DFT results

| Formula | Space group | Method | Theoretical band gap [eV] |
|---|---|---|---|
| Mn3V3Si2 | Pn-3m, no. 224 | WC | 0.00 |